Simulation summary

HSE06 predicts that a neutral Va_Bi center (5-fold site) in RhPt2Bi4 (C2/m, No. 12) (calculated in a cell of 28 atoms) has a density of states within about 0.4 eV of the Fermi level of 0.408 states/eV per atom.